Computed values

## orthorhombic Ti3B4 (Immm)
r2SCAN meta-GGA results
B-p PDOS at EF: 0.0347 per eV per atom of any kind